Calculated properties

As-doped ZnTe (10^19.86 cm⁻³) grown at 1000 °C with an anion share of 0.1 was studied in our DFT code (r²SCAN), where its log10 of the holes per cm³ equals 19.86, its log10 of the compensating charge per cm³ equals 15.88, its log10 of the solubility per cm³ equals 20.47 and its supersaturation equals -0.360 eV.
lithium-doped ZnTe containing 32 mol% MgTe, with a dopant concentration of 10^17.3 cm⁻³, grown at 600 °C and anion share 1 was studied in VASP (PBEsol), where its log10 of the holes per cm³ equals 17.51 and its supersaturation equals -0.747 eV.
4H-SiC, doped with 10^20.1 cm⁻³ Al, grown at 2200 °C with anion share 1 was studied in HSE06 defect energies in mass action, where its log10 of the holes per cm³ equals 19.06, its log10 of the solubility per cm³ equals 20.30 and its supersaturation equals -0.189 eV.
BP, doped with 10^18.43 cm⁻³ Be, grown at 1100 °C with anion share 1 was studied in VASP (PBEsol with hybrid band edges), where its log10 of the holes per cm³ equals 18.16, its log10 of the solubility per cm³ equals 18.29 and its supersaturation equals 0.0733 eV.
Within VASP (PBEsol with hybrid band edges), GaAs, doped with 10^17.85 cm⁻³ Zn, grown at 720 °C with anion share 0.5 and 10^−1 bar of hydrogen, annealed at 400 °C is found to have a log10 of the holes per cm³ of 17.78, a log10 of the compensating charge per cm³ of 13.67 and a supersaturation of -0.758 eV.
Within VASP (PBEsol), GeSi alloy (Si fraction: 10%, dopant: Ga, doping level: 10^20.1/cm³, growth temperature: 650 °C) is found to have a log10 of the holes per cm³ of 20.10, an acceptor level of 0.0107 eV and a supersaturation of -0.428 eV.
GaAs grown in a hydrogen ambient (10^−1 bar, 500 °C, anion share 0.5) with Mg at a doping level of 10^16.4 cm⁻³ and given a post-growth anneal at 400 °C was studied in HSE (33% exact exchange) defect energies in mass action, where its log10 of the holes per cm³ equals 16.39 and its supersaturation equals -0.344 eV.
Within VASP (PBEsol with hybrid band edges), gallium-doped germanium with a dopant concentration of 10^20.25 cm⁻³, grown at 900 °C under a hydrogen partial pressure of 10^0 bar and subsequently annealed at 725 °C is found to have a log10 of the holes per cm³ of 20.25 and an acceptor level of 0.00817 eV.
Within HSE (33% exact exchange) defect energies in mass action, SnS, doped with 10^18.4 cm⁻³ Na, grown at 370 °C with anion share 1 is found to have a log10 of the holes per cm³ of 18.64, a log10 of the compensating charge per cm³ of 12.12 and a supersaturation of -0.213 eV.
Within VASP (PBEsol with hybrid band edges), lithium-doped CuBr containing 35 mol% CuI, with a dopant concentration of 10^17.5 cm⁻³, grown at 250 °C and anion share 1 is found to have a log10 of the holes per cm³ of 17.88, an acceptor level of 0.207 eV, a log10 of the compensating charge per cm³ of 18.27 and a supersaturation of -0.441 eV.
Within VASP (PBEsol with hybrid band edges), WS2, doped with 10^20.34 cm⁻³ Nb, grown at 650 °C with anion share 0.3 is found to have a log10 of the holes per cm³ of 19.58 and a supersaturation of 0.237 eV.
WSe2 with 35% WS2, doped with 10^19 cm⁻³ Ta, grown at 525 °C with anion share 0.6 was studied in VASP (PBEsol with hybrid band edges), where its log10 of the holes per cm³ equals 17.89 and its supersaturation equals -0.440 eV.
Within VASP (PBEsol with hybrid band edges), Zn-doped GaSb (10^18.82 cm⁻³) grown at 500 °C with an anion share of 0.7 is found to have a log10 of the holes per cm³ of 18.82, a log10 of the solubility per cm³ of 20.20 and a supersaturation of -0.526 eV.
sodium-doped SnSe containing 40 mol% SnS, with a dopant concentration of 10^18.6 cm⁻³, grown at 400 °C and anion share 0.9 was studied in VASP (PBEsol with hybrid band edges), where its log10 of the holes per cm³ equals 18.73, its acceptor level equals 0.00154 eV, its log10 of the solubility per cm³ equals 19.83 and its supersaturation equals -0.330 eV.
Within VASP (PBEsol), WSe2 grown in a hydrogen ambient (10^−3.5 bar, 600 °C, anion share 0.3) with Ta at a doping level of 10^17.1 cm⁻³ and given a post-growth anneal at 425 °C is found to have a log10 of the holes per cm³ of 17.02 and a supersaturation of -1.18 eV.
Within VASP (PBEsol with hybrid band edges), Ag-doped SnSe (10^18.83 cm⁻³) grown at 495 °C with an anion share of 0.7 is found to have a log10 of the holes per cm³ of 18.76, a log10 of the compensating charge per cm³ of 16.69, a log10 of the solubility per cm³ of 18.41 and a supersaturation of 0.0935 eV.
Sn-doped GaAs (10^17 cm⁻³) grown at 800 °C with an anion share of 0.3 was studied in VASP (PBEsol with hybrid band edges), where its log10 of the holes per cm³ equals 15.70, its acceptor level equals 0.107 eV, its log10 of the compensating charge per cm³ equals 16.68, its log10 of the solubility per cm³ equals 19.02 and its supersaturation equals -0.430 eV.
tantalum-doped WSe2 containing 30 mol% WS2, with a dopant concentration of 10^20.68 cm⁻³, grown at 650 °C and anion share 0.7 was studied in VASP (PBEsol), where its log10 of the holes per cm³ equals 20.68, its acceptor level equals 0.0881 eV, its log10 of the solubility per cm³ equals 20.85 and its supersaturation equals -0.0927 eV.
diamond (C), doped with 10^19 cm⁻³ B, grown at 1300 °C was studied in our DFT code (r²SCAN), where its log10 of the holes per cm³ equals 17.80, its log10 of the solubility per cm³ equals 19.76 and its supersaturation equals -0.455 eV.
Within HSE (33% exact exchange) defect energies in mass action, ZnTe with 10% CdTe, doped with 10^19 cm⁻³ P, grown at 950 °C with anion share 0.15 and 10^0 bar of hydrogen, annealed at 400 °C is found to have a log10 of the holes per cm³ of 18.99, a log10 of the compensating charge per cm³ of 17.43 and a supersaturation of -0.268 eV.
beryllium-doped GaP containing 20 mol% InP, with a dopant concentration of 10^17.7 cm⁻³, after growth in 10^−1 bar of hydrogen at 850 °C and anion share 0.5 followed by annealing at 550 °C was studied in VASP (PBEsol with hybrid band edges), where its log10 of the holes per cm³ equals 17.64, its acceptor level equals 0.0380 eV, its log10 of the compensating charge per cm³ equals 14.63 and its supersaturation equals -0.539 eV.
Within VASP (PBEsol), Be-doped InAs (10^20.18 cm⁻³) grown at 900 °C with an anion share of 0.6 is found to have a log10 of the holes per cm³ of 20.18, an acceptor level of 0.0147 eV and a supersaturation of -0.0194 eV.
SiGe alloy (Ge fraction: 30%, dopant: Zn, doping level: 10^18.7/cm³, growth temperature: 700 °C) was studied in our DFT code (r²SCAN), where its log10 of the holes per cm³ equals 18.49, its log10 of the compensating charge per cm³ equals 13.48 and its supersaturation equals 0.595 eV.
AlSb grown in a hydrogen ambient (10^−1 bar, 540 °C, anion share 0.3) with Mg at a doping level of 10^17.6 cm⁻³ and given a post-growth anneal at 450 °C was studied in our DFT code (r²SCAN), where its log10 of the holes per cm³ equals 17.53 and its supersaturation equals -0.461 eV.